| compound | symmetry | case | functional | remark | average DOS within approximately ±0.2 eV of the Fermi level [states/eV per atom] |
|---|---|---|---|---|---|
| (110)-oriented Zr2NbPd surface | P4/mmm, No. 123 | 4.7 Å slab | hybrid DFT (HSE06) | doubtful | 0.820 |
| BaAg2In2 | P4/nmm, No. 129 | - | DFT (r2SCAN) | - | 0.629 |
| YScAg4 | Cmmm | (100) surface, 7.6 Å film | rev-vdW-DF2 | - | 0.774 |
| (100)-oriented BaAg3Sn surface | I4mm, No. 107 | 9.9 Å slab | DFT-PBEsol | - | 0.602 |